CaLaRu<sub>2</sub>Sn<sub>2</sub> (P4mm), +1.5% biaxial strain in the (001) plane
functional: MACE-MPA-0 (machine-learned potential)
volume: 25.4 Å³/atom

ScO2 (P-1)
functional: r2SCAN
density: 3.893 g/cm³
mean distance to the nearest neighbour: 1.906 Å
lattice constant a: 3.476 Å
lattice constant b: 5.247 Å
lattice constant c: 6.074 Å
mean distance from the Sc site to its first shell of neighbours: 2.225 Å

SrCuPF (P4/nmm), on the lattice of SrCuAsF
functional: r2SCAN
density of states within about 0.2 eV of the Fermi level: 0.344 states/eV per atom

strontium telluride (P6<sub>3</sub>/mmc)
functional: PBEsol on HSE06 bands with spin–orbit coupling
electron mobility at 300 K (mean over directions): 50.70 cm²/(V s)
electron mobility at 300 K (in the basal plane): 55.86 cm²/(V s)
electron mobility at 300 K (along c): 40.38 cm²/(V s)
hole mobility at 300 K (mean over directions): 60.86 cm²/(V s)
hole mobility at 300 K (in the basal plane): 69.88 cm²/(V s)
hole mobility at 300 K (along c): 42.82 cm²/(V s)